DFT results

Calculations on CdHgZn2S4 (R3m) with TASK yield an electron effective mass of 0.20 m_e.

With hybrid DFT (HSE06), we obtain for SrRuTeO6 (P312) (at 10 GPa) an a-axis length of 5.153 Å, a c lattice constant of 5.047 Å, a ρ of 5.898 g/cm^3, a mean NN distance of 1.974 Å, a minimum distance from Sr to its nearest neighbors of 2.439 Å and a largest Sr–ligand distance in the first coordination shell of 2.439 Å.